Computed values

According to GGA-PBEsol, gallium-site cadmium in zincblende gallium monoarsenide (#216) (charge state -1) has a distance from Cd to As (the 4 nearest As) of 2.56 Å and a stretching force constant between Cd and As (the 4 nearest As) of 5.7 eV/Å².